Formula & System & Method & Remark & Result \\
\hline
gaseous YH2(NH2)⁺ & doublet, rearranged, cation of: amidodihydridoyttrium & ωB97X-D3(BJ) & - & vibrational zero-point energy 1.148 eV; lowest harmonic frequency 76 1/cm; highest harmonic frequency 3550 1/cm \\
gaseous SiCl(OMe)2⁺ & singlet, cation of: chlorodimethoxosilicon & ωB97X-D3(BJ) & - & vibrational zero-point energy 2.423 eV \\
gaseous 4-CF3C6H4NH2⁺ & doublet, cation of: 4-(trifluoromethyl)aniline & ωB97X-D3(BJ) & - & vibrational zero-point energy 3.367 eV \\
gaseous ReO3(OH)⁻ & doublet, anion of: hydroxotrioxorhenium & ωB97X-D3(BJ) & - & vibrational zero-point energy 0.627 eV; lowest harmonic frequency 178 1/cm; highest harmonic frequency 3762 1/cm \\
gaseous V(NH2)3 & name: triamidovanadium & ωB97X-D3(BJ) & - & vibrational zero-point energy 2.030 eV \\
gaseous GeH(OH)2 & name: hydridodihydroxogermanium & ωB97X-D3(BJ) & - & vibrational zero-point energy 0.929 eV; lowest harmonic frequency 191 1/cm; highest harmonic frequency 3899 1/cm \\
gaseous HfCl3(StBu)⁺ & doublet, cation of: (tert-butanethiolato)trichlorohafnium & ωB97X-D3(BJ) & - & vibrational zero-point energy 3.466 eV \\
gaseous pyrrole⁺ & doublet, cation of: pyrrole & ωB97X-D3(BJ) & - & vibrational zero-point energy 2.252 eV \\
gaseous InF(OH)2 & name: fluorodihydroxoindium & ωB97X-D3(BJ) & - & vibrational zero-point energy 0.767 eV; lowest harmonic frequency 116 1/cm; highest harmonic frequency 3883 1/cm \\
gaseous ZnClBr⁺ & doublet, cation of: bromochlorozinc & ωB97X-D3(BJ) & - & vibrational zero-point energy 0.051 eV \\
gaseous Ti(NMe2)3⁺ & singlet, cation of: tris(dimethylamido)titanium & ωB97X-D3(BJ) & - & vibrational zero-point energy 6.772 eV \\
gaseous GeCl2(OMe2) & name: dichloro(dimethyl ether)germanium & ωB97X-D3(BJ) & - & vibrational zero-point energy 2.316 eV \\
gaseous GaMeCl2 & name: dichloro(methyl)gallium & ωB97X-D3(BJ) & - & vibrational zero-point energy 1.055 eV; lowest harmonic frequency 27 1/cm; highest harmonic frequency 3181 1/cm \\
gaseous Sb(NH2)3⁺ & doublet, cation of: triamidoantimony & ωB97X-D3(BJ) & - & vibrational zero-point energy 2.101 eV \\
gaseous InMe2(OMe) & name: methoxodimethylindium & ωB97X-D3(BJ) & - & vibrational zero-point energy 3.062 eV \\
gaseous InCl2(NEtMe)⁺ & doublet, cation of: dichloro(ethylmethylamido)indium & ωB97X-D3(BJ) & the ion is at best metastable & vibrational zero-point energy 3.027 eV \\